Calculated properties

B4NP3 (P3m1, no. 156)
functional: DFT (PBEsol)
cell volume per atom: 10.2 A^3/atom

BNbW (Cmcm, no. 63)
functional: DFT (PBEsol)
computed Eg: 0.00 eV